DFT results

[optB88-vdW//r2SCAN+rVV10] bare Mo(110), MoO2Br2 adsorbed on a full inhibitor layer of acetylacetone (enol) (bound by Hacac → C5H7O2* + ½ H2; 3.3 per nm²), less one molecule per cell,, 1.54 nm² cell (remark: not checked against measurements): energy change on adsorption of the intact molecule (negative if bound) = -3.95 eV
[ωB97M-V//r2SCAN+rVV10] amorphous SiO₂ surface bearing 4.1 OH groups per nm², dimethylbis(methylcyclopentadienyl)hafnium adsorbed on a full inhibitor layer of bis(dimethylamino)dimethylsilane (bound by SiMe2(NMe2)2 + H* → SiC4H12N* + C2H7N; 2.1 per nm²), less one molecule per cell,, 1.45 nm² of surface per supercell (remark: not checked against measurements; one patch of a glass that a learned potential made; the reference layer relaxed to a lower form; the slab has a lower form): energy change on adsorption of the intact molecule (negative if bound) = -1.05 eV
[ωB97M-V//r2SCAN+rVV10] a-Si₃N₄ with an areal density of 4.3 per nm² for NH₂ and 4.3 per nm² for NH, (ethylcyclopentadienyl)(pyrrolyl)ruthenium adsorbed, 1.16 nm² of surface per supercell (remark: not checked against measurements; one patch of a glass that a learned potential made; the slab has a lower form): energy change on adsorption of the intact molecule (negative if bound) = -1.06 eV
[optB88-vdW//r2SCAN+rVV10] pristine Ru(0001), tetrakis(dimethylamido)hafnium adsorbed on a full inhibitor layer of 1,3-dimethylimidazol-2-ylidene (bound by IMe → C5H7N2* + ½ H2; 3.8 per nm²), less one molecule per cell,, 1.57 nm² of surface per supercell (remark: not checked against measurements): energy change on adsorption of the intact molecule (negative if bound) = -1.22 eV
[rev-vdW-DF2//r2SCAN+rVV10] pristine W(110), MoOF4 adsorbed on a full inhibitor layer of aniline (bound by aniline → C6H6N* + ½ H2; 2.0 per nm²), 1.48 nm² of surface per supercell (remark: not checked against measurements): energy change on adsorption of the intact molecule (negative if bound) = -3.89 eV
[optB88-vdW//r2SCAN+rVV10] amorphous HfO₂ surface bearing 6.7 OH groups per nm², HfI4 adsorbed on a full inhibitor layer of (dimethylamino)trimethylsilane (bound by SiMe3(NMe2) + H* → SiC3H9* + C2H7N; 2.5 per nm²), less one molecule per cell,, 1.19 nm² of surface per supercell (remark: not checked against measurements; includes a rearrangement of the surface; it binds more strongly between the inhibitors; one patch of a glass that a learned potential made): energy change on adsorption of the intact molecule (negative if bound) = -1.26 eV
[optB88-vdW//r2SCAN+rVV10] bare TiN(100) slab, 1,3-dimethylimidazol-2-ylidene adsorbed, 1.16 nm² of surface per supercell (remark: not checked against measurements): energy change on adsorption of the intact molecule (negative if bound) = -1.52 eV
[r2SCAN+rVV10] amorphous Al2O3 with 7.2 OH per nm², Mo(CO)6 adsorbed on a full inhibitor layer of isopropanol (bound by iPrOH + OH* → C3H7O* + H2O; 3.6 per nm²), less one molecule per cell,, 1.11 nm² cell (remark: not checked against measurements; one patch of a glass that a learned potential made; the slab has a lower form): energy change on adsorption of the intact molecule (negative if bound) = -0.70 eV
[ωB97M-V//r2SCAN+rVV10] hydroxylated m-ZrO₂(1̄11), bridging OH coverage 4.5 nm⁻², bis(ethylcyclopentadienyl)ruthenium adsorbed on a full inhibitor layer of butanal (bound by butanal + H* → C4H9O*; 3.0 per nm²), 1.33 nm² of surface per supercell (remark: not checked against measurements): energy change on adsorption of the intact molecule (negative if bound) = -0.86 eV
[r2SCAN+rVV10] bare Cu(111), tetrakis(dimethylamido)hafnium adsorbed on a full inhibitor layer of pyrrole (bound by pyrrole → C4H4N* + ½ H2; 4.0 per nm²), 1.48 nm² cell (remark: not checked against measurements): energy change on adsorption of the intact molecule (negative if bound) = -0.83 eV